Relaxed structures from a DFT study of C on Ga's site at the Ga core of the perfect 60° dislocation in GaAs (F-43m)

They can include metastable forms and reference structures, such as a clean host or a free molecule. Learned potentials proposed many of the starting structures, and made any amorphous part.

The defect in the dipole's cell (As288CGa287, charge -1), relaxed in r2SCAN:
576
Lattice="18.9511 -19.7375 -0.8986 22.6495 19.7375 0.508 0 0 16.0337" pbc="T T T"
As 24.904 -0.4 -0.183
Ga 27.16 0.515 -0.187
As 23.046 -3.689 0.019
Ga 18.344 -2.882 0.002
Ga 25.356 -2.833 0.028
Ga 23.197 -6.151 0.144
As 16.106 -3.758 0.088
As 20.635 -16.859 0.208
Ga 23.017 -16.023 0.206
As 23.187 -13.553 0.236
As 25.611 -10.262 0.231
Ga 20.931 -9.444 0.223
As 20.888 -6.983 0.165
As 27.97 -6.897 0.205
Ga 16.267 -6.201 0.224
As 30.371 -3.421 0.17
Ga 16.099 -16.045 0.265
As 16.266 -13.589 0.326
Ga 25.552 -12.757 0.253
Ga 18.571 -12.742 0.265
As 18.625 -10.285 0.267
Ga 27.956 -9.42 0.273
Ga 30.311 -5.97 0.271
Ga 14.057 -9.497 0.386
As 14.011 -7.071 0.39
Ga 11.648 -3.022 0.415
As 11.14 -0.647 0.385
As 11.773 -10.316 0.512
Ga 32.893 -2.739 0.458
Ga 9.477 -6.374 0.622
As 7.164 -7.053 0.727
As 9.474 -3.991 0.744
As 40.41 -0.435 0.661
As 33.457 -0.332 0.712
Ga 35.863 0.42 0.688
As 36.439 2.845 0.83
Ga 5.17 -2.858 0.875
Ga 1.183 0.442 1.046
Ga 32.101 3.92 1.016
Ga 34.412 7.008 0.963
As 5.705 -0.439 1.071
Ga 8.133 0.33 1.068
As 8.819 2.745 1.138
As 32.093 6.317 1.068
Ga 29.814 10.275 1.169
As 29.915 2.911 1.315
Ga 11.357 3.453 1.267
As 11.314 6.006 1.251
Ga 13.652 6.927 1.329
Ga 27.568 7.066 1.265
As 13.659 9.448 1.275
As 27.525 9.488 1.268
Ga 16.005 10.274 1.348
As 16.066 12.76 1.349
Ga 25.333 13.588 1.343
Ga 25.459 3.745 1.433
As 18.407 6.151 1.413
As 25.313 6.191 1.368
Ga 20.714 6.982 1.412
As 20.671 9.444 1.379
Ga 22.976 10.282 1.357
As 23.029 12.739 1.38
Ga 18.425 13.558 1.393
As 25.503 16.041 1.419
As 14.452 -0.545 1.548
As 16.256 2.834 1.467
As 23.22 2.863 1.52
Ga 18.56 3.685 1.5
As 18.618 16.021 1.451
Ga 20.989 16.863 1.462
Ga 16.683 0.385 1.672
C 30.268 1.034 1.653
As 21.384 -0.436 1.759
As 28.688 -0.051 1.802
Ga 23.646 0.423 1.754
As 19.532 -3.714 2.027
Ga 21.811 -2.876 1.989
As 26.703 -3.523 2.063
Ga 14.938 -2.931 2.073
Ga 29.086 -2.582 2.106
Ga 19.524 -16.021 2.219
Ga 22.041 -12.719 2.239
As 22.108 -10.248 2.228
Ga 24.443 -9.414 2.224
As 17.424 -7.018 2.227
As 24.432 -6.924 2.16
Ga 19.703 -6.17 2.159
Ga 26.768 -6.041 2.182
As 17.185 -16.885 2.254
As 19.709 -13.559 2.261
Ga 15.153 -12.75 2.341
As 29.12 -10.309 2.293
Ga 17.476 -9.467 2.275
As 31.482 -6.879 2.304
As 15.191 -10.31 2.373
Ga 12.873 -6.27 2.411
Ga 33.859 -6.11 2.447
As 12.755 -3.856 2.398
Ga 10.637 -9.529 2.539
As 34.001 -3.631 2.494
Ga 32.076 0.77 2.475
As 10.616 -7.129 2.598
Ga 36.432 -2.866 2.558
As 36.937 -0.434 2.677
Ga 39.323 0.419 2.673
Ga 6.077 -6.21 2.755
Ga 8.464 -3.097 2.791
Ga 35.397 3.742 2.843
As 6.161 -3.777 2.854
As 35.51 6.175 2.941
As 2.262 -0.415 3.043
As 33.105 2.994 2.974
As 9.05 -0.729 3.095
Ga 4.642 0.436 3.074
As 5.198 2.865 3.105
Ga 7.649 3.623 3.137
Ga 30.982 7.107 3.1
Ga 28.755 3.892 3.228
As 7.758 6.117 3.161
Ga 10.138 6.897 3.234
As 30.964 9.51 3.15
As 12.669 2.706 3.31
As 28.708 6.305 3.256
Ga 12.49 10.329 3.257
Ga 26.397 10.302 3.288
As 26.428 12.74 3.33
Ga 13.15 0.234 3.43
Ga 14.991 3.636 3.428
As 14.879 6.123 3.357
As 21.883 6.161 3.422
Ga 17.209 6.967 3.403
Ga 24.163 7.008 3.374
As 17.181 9.444 3.362
As 24.114 9.458 3.355
Ga 19.511 10.264 3.383
As 19.573 12.729 3.395
Ga 21.902 13.564 3.394
Ga 24.43 16.888 3.438
As 19.771 2.858 3.53
As 26.58 2.935 3.46
Ga 22.047 3.705 3.505
As 22.096 16.022 3.455
As 17.91 -0.445 3.725
Ga 20.174 0.411 3.721
Ga 27.153 0.53 3.679
As 24.898 -0.395 3.776
As 23.045 -3.689 4.018
Ga 18.345 -2.88 4.008
Ga 25.352 -2.829 4.017
Ga 23.197 -6.152 4.145
As 16.108 -3.755 4.095
As 20.635 -16.86 4.214
Ga 23.016 -16.023 4.212
As 23.187 -13.554 4.242
As 25.611 -10.262 4.237
Ga 20.93 -9.445 4.228
As 20.888 -6.983 4.169
As 27.968 -6.896 4.211
Ga 16.271 -6.196 4.231
As 30.355 -3.418 4.193
Ga 16.086 -16.045 4.264
As 16.261 -13.588 4.329
Ga 25.552 -12.757 4.258
Ga 18.567 -12.742 4.269
As 18.624 -10.285 4.272
Ga 27.956 -9.42 4.274
Ga 30.308 -5.97 4.273
Ga 14.066 -9.487 4.393
As 14.015 -7.063 4.397
Ga 11.649 -3.021 4.424
As 11.141 -0.646 4.393
As 11.783 -10.298 4.519
Ga 32.851 -2.682 4.477
As 33.255 -0.225 4.541
Ga 9.478 -6.373 4.63
Ga 35.747 0.444 4.626
As 7.165 -7.051 4.736
As 40.41 -0.438 4.661
As 9.475 -3.99 4.753
As 36.42 2.85 4.828
Ga 5.171 -2.858 4.884
Ga 32.115 3.949 5.003
Ga 34.432 7.03 4.967
As 5.707 -0.44 5.079
Ga 8.134 0.33 5.076
Ga 1.184 0.44 5.052
As 8.82 2.744 5.146
As 32.123 6.343 5.074
As 29.874 3.131 5.221
Ga 29.816 10.277 5.178
Ga 11.358 3.453 5.275
As 11.315 6.006 5.259
Ga 13.652 6.927 5.337
Ga 27.56 7.08 5.272
As 13.659 9.449 5.283
As 27.522 9.5 5.281
Ga 25.434 3.754 5.447
As 18.407 6.151 5.422
As 25.309 6.199 5.382
Ga 20.714 6.982 5.421
As 20.672 9.443 5.388
Ga 16.005 10.275 5.357
Ga 22.977 10.281 5.366
As 23.03 12.738 5.389
As 16.067 12.762 5.354
Ga 18.426 13.559 5.401
Ga 25.335 13.587 5.351
As 25.504 16.039 5.426
As 16.256 2.834 5.476
As 23.204 2.866 5.533
Ga 18.56 3.685 5.508
As 18.616 16.022 5.454
Ga 20.988 16.861 5.467
As 14.452 -0.544 5.557
Ga 16.683 0.385 5.681
Ga 23.657 0.43 5.736
As 21.392 -0.434 5.761
As 28.272 -0.357 5.793
As 19.535 -3.712 6.032
Ga 21.813 -2.874 5.992
As 26.617 -3.645 6.07
Ga 14.939 -2.931 6.082
Ga 28.965 -2.753 6.128
Ga 30.239 0.923 6.113
Ga 19.516 -16.025 6.222
Ga 22.032 -12.732 6.246
As 22.093 -10.265 6.235
Ga 24.424 -9.445 6.232
As 17.428 -7.013 6.235
As 24.396 -6.97 6.168
Ga 19.707 -6.167 6.165
Ga 26.722 -6.122 6.193
As 17.175 -16.887 6.253
As 19.7 -13.565 6.266
As 29.119 -10.307 6.298
Ga 17.484 -9.46 6.282
As 31.481 -6.876 6.309
Ga 15.172 -12.735 6.351
As 15.199 -10.298 6.382
Ga 12.874 -6.268 6.42
Ga 33.856 -6.101 6.444
As 12.755 -3.854 6.407
Ga 10.64 -9.526 6.547
As 34.009 -3.613 6.475
As 10.617 -7.127 6.607
Ga 36.436 -2.852 6.557
As 36.887 -0.413 6.622
Ga 39.294 0.42 6.651
Ga 32.544 0.712 6.748
Ga 6.078 -6.21 6.765
Ga 8.465 -3.097 6.8
As 6.162 -3.777 6.863
Ga 35.44 3.779 6.858
As 35.532 6.204 6.95
As 2.265 -0.417 7.047
As 33.154 3.071 6.98
As 9.05 -0.728 7.104
Ga 4.644 0.436 7.08
As 5.198 2.865 7.112
Ga 7.648 3.623 7.144
Ga 30.992 7.108 7.103
Ga 28.752 3.925 7.226
As 7.757 6.117 7.168
Ga 10.138 6.898 7.24
As 30.966 9.512 7.159
As 12.669 2.706 7.319
As 28.708 6.329 7.269
Ga 12.49 10.33 7.264
Ga 26.395 10.308 7.302
As 26.428 12.743 7.342
Ga 13.151 0.234 7.439
Ga 14.991 3.636 7.437
As 14.88 6.123 7.366
As 21.883 6.161 7.434
Ga 17.209 6.965 7.412
Ga 24.161 7.011 7.388
As 17.183 9.443 7.369
As 24.113 9.46 7.367
Ga 19.512 10.263 7.392
As 19.575 12.728 7.402
Ga 21.904 13.565 7.402
Ga 24.432 16.885 7.446
As 19.766 2.857 7.541
As 26.592 2.919 7.454
Ga 22.039 3.704 7.52
As 22.096 16.022 7.46
As 17.912 -0.445 7.732
Ga 20.176 0.411 7.725
Ga 27.052 0.502 7.743
As 24.831 -0.428 7.801
As 23.026 -3.704 8.031
Ga 18.347 -2.88 8.016
Ga 25.334 -2.864 8.032
As 16.109 -3.754 8.103
As 20.631 -16.86 8.218
Ga 23.013 -16.025 8.218
As 23.183 -13.557 8.25
As 25.607 -10.271 8.246
Ga 20.927 -9.451 8.238
As 20.879 -6.99 8.179
As 27.962 -6.915 8.221
Ga 16.273 -6.195 8.239
Ga 23.187 -6.167 8.157
As 30.345 -3.432 8.203
Ga 16.108 -16.041 8.276
As 16.269 -13.585 8.34
Ga 25.549 -12.763 8.267
Ga 18.572 -12.742 8.28
As 18.623 -10.286 8.282
Ga 27.954 -9.433 8.286
Ga 30.306 -5.984 8.285
Ga 14.069 -9.484 8.402
As 14.016 -7.061 8.406
Ga 11.65 -3.021 8.434
As 11.142 -0.646 8.404
As 11.786 -10.294 8.529
Ga 32.887 -2.74 8.489
Ga 9.478 -6.373 8.639
As 40.4 -0.431 8.646
As 7.165 -7.054 8.745
As 33.502 -0.321 8.707
Ga 35.903 0.437 8.684
As 9.475 -3.99 8.762
As 36.448 2.863 8.843
Ga 5.17 -2.858 8.893
Ga 1.177 0.441 9.047
Ga 32.132 3.959 9.023
Ga 34.44 7.036 8.977
As 5.704 -0.44 9.088
Ga 8.133 0.329 9.086
As 32.128 6.351 9.083
As 8.818 2.744 9.155
As 29.89 3.125 9.209
Ga 29.817 10.274 9.188
Ga 11.356 3.453 9.283
As 11.313 6.006 9.267
Ga 13.652 6.926 9.345
Ga 27.559 7.08 9.292
As 13.658 9.448 9.29
As 27.522 9.499 9.294
As 18.408 6.15 9.431
As 25.312 6.186 9.389
Ga 20.715 6.981 9.433
As 20.672 9.443 9.398
Ga 16.004 10.277 9.36
Ga 22.976 10.283 9.378
As 23.03 12.74 9.399
As 16.065 12.765 9.354
Ga 18.425 13.562 9.404
Ga 25.336 13.584 9.366
As 25.504 16.039 9.437
As 16.255 2.833 9.486
As 23.213 2.861 9.54
Ga 18.559 3.684 9.52
Ga 25.451 3.738 9.455
As 18.619 16.027 9.451
Ga 20.991 16.866 9.471
As 14.455 -0.544 9.566
Ga 16.688 0.385 9.691
As 21.373 -0.44 9.778
As 28.275 -0.355 9.808
Ga 23.631 0.421 9.766
As 19.528 -3.716 10.044
Ga 21.805 -2.881 10.007
As 26.613 -3.652 10.082
Ga 14.94 -2.931 10.091
Ga 28.96 -2.764 10.138
Ga 30.273 0.904 10.086
Ga 19.526 -16.024 10.234
As 22.093 -10.267 10.245
Ga 24.424 -9.449 10.241
As 17.425 -7.014 10.245
As 24.393 -6.974 10.178
Ga 19.703 -6.171 10.176
Ga 26.722 -6.131 10.202
As 17.191 -16.884 10.268
As 19.704 -13.565 10.277
Ga 22.034 -12.733 10.256
As 29.118 -10.315 10.31
Ga 17.483 -9.461 10.292
As 31.48 -6.886 10.32
Ga 15.175 -12.734 10.361
As 15.199 -10.299 10.391
Ga 12.875 -6.269 10.429
As 12.757 -3.855 10.416
Ga 33.86 -6.126 10.457
As 34.025 -3.647 10.496
Ga 10.64 -9.527 10.558
As 10.617 -7.127 10.616
Ga 36.458 -2.867 10.569
As 36.985 -0.438 10.668
Ga 39.354 0.418 10.675
Ga 6.076 -6.211 10.774
Ga 8.463 -3.098 10.809
Ga 32.583 0.719 10.766
As 6.16 -3.778 10.872
Ga 35.455 3.781 10.872
As 33.167 3.078 10.997
As 35.535 6.205 10.96
As 9.048 -0.729 11.113
As 2.253 -0.411 11.052
Ga 4.636 0.437 11.087
As 5.194 2.865 11.12
Ga 30.997 7.104 11.117
Ga 7.646 3.621 11.153
Ga 28.767 3.9 11.245
As 7.756 6.114 11.178
As 30.967 9.508 11.17
As 12.667 2.706 11.328
As 28.717 6.308 11.278
Ga 10.136 6.893 11.25
Ga 12.489 10.323 11.274
Ga 26.401 10.293 11.321
Ga 13.15 0.233 11.447
Ga 14.989 3.636 11.445
As 14.878 6.123 11.374
As 21.887 6.158 11.443
Ga 17.207 6.967 11.418
Ga 24.166 7.006 11.397
As 17.18 9.444 11.375
As 24.114 9.456 11.375
Ga 19.51 10.266 11.399
As 19.572 12.732 11.407
As 26.43 12.733 11.355
Ga 21.901 13.569 11.41
As 26.6 2.911 11.468
Ga 22.049 3.701 11.531
As 22.095 16.028 11.467
Ga 24.429 16.891 11.453
As 19.773 2.857 11.551
As 17.915 -0.445 11.747
Ga 20.179 0.41 11.748
As 24.837 -0.43 11.816
Ga 27.062 0.494 11.772
As 23.026 -3.705 12.042
Ga 18.347 -2.88 12.029
Ga 25.334 -2.867 12.047
As 16.109 -3.755 12.114
As 20.635 -16.859 12.232
Ga 23.016 -16.025 12.23
Ga 20.927 -9.451 12.248
As 20.879 -6.99 12.189
As 27.963 -6.915 12.231
Ga 23.186 -6.168 12.167
As 30.35 -3.432 12.208
Ga 16.111 -16.041 12.289
As 23.185 -13.557 12.26
Ga 25.55 -12.762 12.277
Ga 18.573 -12.743 12.29
As 18.623 -10.286 12.292
As 25.607 -10.271 12.256
Ga 27.955 -9.433 12.295
Ga 16.272 -6.197 12.25
Ga 30.308 -5.984 12.294
As 16.269 -13.585 12.351
Ga 14.067 -9.488 12.412
As 14.015 -7.064 12.416
Ga 11.649 -3.023 12.441
As 11.14 -0.647 12.411
As 11.783 -10.3 12.538
Ga 32.901 -2.745 12.494
Ga 9.476 -6.376 12.648
As 40.416 -0.434 12.681
As 33.549 -0.337 12.701
Ga 35.935 0.43 12.686
As 7.163 -7.056 12.753
As 9.474 -3.992 12.77
Ga 5.168 -2.857 12.901
As 36.453 2.86 12.857
Ga 32.123 3.94 13.043
Ga 34.434 7.028 12.989
As 5.7 -0.438 13.095
Ga 8.129 0.33 13.093
Ga 1.186 0.442 13.069
As 32.124 6.335 13.097
As 8.816 2.744 13.164
As 29.9 3.059 13.22
Ga 29.814 10.272 13.196
Ga 11.355 3.452 13.292
As 11.312 6.005 13.277
Ga 27.58 7.035 13.321
As 13.658 9.446 13.3
As 27.531 9.466 13.309
As 18.406 6.152 13.438
As 25.316 6.186 13.398
Ga 13.651 6.925 13.354
Ga 20.713 6.982 13.438
As 20.67 9.445 13.404
Ga 16.005 10.27 13.371
Ga 22.974 10.283 13.384
As 23.027 12.741 13.405
As 16.069 12.754 13.368
Ga 18.427 13.557 13.416
Ga 25.332 13.59 13.369
As 25.501 16.043 13.443
As 16.255 2.833 13.493
Ga 18.559 3.685 13.527
Ga 25.462 3.742 13.472
As 18.626 16.02 13.47
Ga 20.996 16.865 13.484
As 14.451 -0.545 13.574
As 23.224 2.86 13.551
Ga 16.682 0.384 13.699
As 21.399 -0.433 13.796
As 28.286 -0.359 13.83
Ga 23.667 0.426 13.797
Ga 21.814 -2.875 14.021
As 19.535 -3.712 14.055
As 26.616 -3.65 14.094
Ga 14.937 -2.933 14.1
Ga 28.964 -2.76 14.143
Ga 30.316 0.831 14.102
Ga 19.523 -16.024 14.246
Ga 24.424 -9.446 14.249
As 24.395 -6.971 14.187
Ga 19.706 -6.168 14.187
Ga 26.722 -6.125 14.21
As 17.187 -16.886 14.282
As 19.704 -13.565 14.287
Ga 22.034 -12.732 14.266
As 22.093 -10.266 14.254
As 29.119 -10.308 14.321
Ga 17.482 -9.462 14.302
As 17.427 -7.014 14.254
As 31.482 -6.881 14.331
Ga 15.169 -12.738 14.371
As 15.197 -10.302 14.401
Ga 12.872 -6.272 14.438
As 12.754 -3.857 14.425
Ga 33.862 -6.126 14.467
As 34.031 -3.649 14.506
Ga 10.636 -9.533 14.566
As 10.615 -7.133 14.624
Ga 36.455 -2.865 14.58
As 36.954 -0.434 14.704
Ga 39.333 0.417 14.698
Ga 32.609 0.673 14.747
Ga 6.075 -6.21 14.781
Ga 8.462 -3.097 14.816
As 6.159 -3.777 14.879
Ga 35.44 3.771 14.884
As 33.156 3.047 15.01
As 35.529 6.196 14.971
As 9.048 -0.729 15.12
As 2.261 -0.413 15.069
Ga 4.641 0.437 15.1
As 5.197 2.866 15.131
Ga 30.982 7.101 15.121
Ga 7.647 3.623 15.163
As 7.757 6.117 15.188
As 30.962 9.504 15.177
As 12.668 2.705 15.335
Ga 28.832 3.797 15.308
As 28.734 6.234 15.311
Ga 10.137 6.897 15.261
Ga 12.49 10.327 15.283
Ga 26.398 10.302 15.314
As 14.879 6.123 15.383
As 21.884 6.159 15.448
Ga 17.208 6.966 15.428
Ga 24.163 7.007 15.402
As 17.181 9.443 15.387
As 24.114 9.457 15.38
Ga 19.51 10.264 15.408
As 19.573 12.729 15.42
As 26.427 12.739 15.356
Ga 21.901 13.566 15.419
Ga 13.149 0.234 15.455
As 26.614 2.911 15.475
Ga 14.99 3.636 15.453
Ga 22.048 3.701 15.536
As 22.094 16.025 15.481
Ga 24.429 16.89 15.464
As 19.771 2.857 15.556
Ga 20.174 0.41 15.749
As 17.91 -0.447 15.751
